compound	symmetry	functional	remark	result	lab value
La3NiAg	C2/m	DFT-r2SCAN	-	DOS at the Fermi level 0.99 per eV per atom	-
Mg5Tl2	Ibam	DFT-r2SCAN	-	atomic volume 22.9 Å³ per atom	-
Ta5Rh	C2/m	DFT-r2SCAN	-	heat of formation -0.25 eV per atom	-
K2UF6	P-62m	r²SCAN+U	-	number of 2p electrons per fluorine atom in filled states 5.6; band center ε_2p − E_VBM of occupied F states -4.08 eV	-
TaRhB3	Cmcm	DFT-r2SCAN	metallic, and in good metals electrons carry most of the heat	B/G 1.78; speed of sound (longitudinal) 7.02 km s⁻¹; S-wave velocity V_S 3.98 km s⁻¹; average acoustic velocity 4.43 km s⁻¹; θ_Debye 626 K; minimal lattice thermal conductivity (k_min) 1.9 W/m-K	-
CaRhIn	P-62m	DFT-r2SCAN	-	plasma frequency ω_p 3.95 eV; Fermi velocity v_F (rms) 5.17 ×10⁵ m/s; ρλ 17.5 ×10⁻¹⁶ Ω m²; ω_p,min 3.48 eV; plasma frequency along the direction where it is highest 4.16 eV; resistivity scaling figure of merit ρλ for the best axis 16.7 ×10⁻¹⁶ Ω m²	-
zirconium(III) chloride (ZrCl3)	C2/m	r²SCAN+rVV10	-	shear modulus G 10.9 GPa; Poisson's ratio (μ) 0.28; theoretical density 3.23 g cm⁻³; bulk modulus 17.2 GPa; universal elastic anisotropy index 3.2; B/G 1.90	ZrCl3 (phase not stated): density 3 g/cm³ (291 K)
La2RhZn	P21/m	DFT-r2SCAN	-	imaginary part of the interband dielectric function at 3 eV 14; imaginary part of the interband dielectric function at 5 eV 6.5	-